Calculated properties

Within r2SCAN, the V-Rh-Pd compound V2RhPd3 [Pmm2, no. 25] is found to have a magnetization M of 0.0 Bohr magnetons per atom.
Mg2MnCo5B2 (magnesium manganese cobalt boride) [Pbam, no. 55] was studied in r2SCAN, where its magnetization M equals 0.0 Bohr magnetons per atom.
the Ti-Cu-Zn compound TiCu5Zn4 [P4/mmm, no. 123] was studied in r2SCAN, where its magnetization M equals 0.0 Bohr magnetons per atom.
Ce2Tc2Ge2C [C2/m, no. 12] was studied in r2SCAN, where its magnetization M equals 0.0 Bohr magnetons per atom.
Within r2SCAN+rVV10, Y10Bi3Sb3 [P-62m] is found to have a magnetization M of 0.2 Bohr magnetons per atom.
Within r2SCAN+U, Fr2FeF6 (francium iron fluoride) [I4/mmm, no. 139] is found to have a magnetization M of 0.4 Bohr magnetons per atom.
VMn2As (vanadium manganese arsenide) [Fm-3m, no. 225] was studied in r2SCAN, where its magnetization M equals 1.1 Bohr magnetons per atom.
Within r2SCAN, the Ca-Sc-Sn compound CaScSn [Pnma, no. 62] is found to have a magnetization M of 0.3 Bohr magnetons per atom.
Within r2SCAN, CrPd5Te (chromium palladium telluride) [P4/mmm, no. 123] is found to have a magnetization M of 0.0 Bohr magnetons per atom.
Na3Cu(CO3)(PO4) [P21/m, no. 11] was studied in r2SCAN, where its magnetization M equals 0.0 Bohr magnetons per atom.
Within r2SCAN+rVV10, KRhH2F8 [P-1, no. 2] is found to have a magnetization M of 0.0 Bohr magnetons per atom.
Within r2SCAN+U+rVV10, TlMnFe2Cl8 [P1] is found to have a magnetization M of 0.3 Bohr magnetons per atom.
Within r2SCAN+rVV10, Tl2PaBr4F2 [C2/m, no. 12] is found to have a magnetization M of 0.1 Bohr magnetons per atom.
the La-Pt-Bi compound La3PtBi [Pnma, no. 62] was studied in r2SCAN+rVV10, where its magnetization M equals 0.0 Bohr magnetons per atom.
VSbTe4 [C2/m] was studied in r2SCAN+rVV10, where its magnetization M equals 0.2 Bohr magnetons per atom.
Cs3K3MnBr8 [R-3m] was studied in r2SCAN+U+rVV10, where its magnetization M equals 0.3 Bohr magnetons per atom.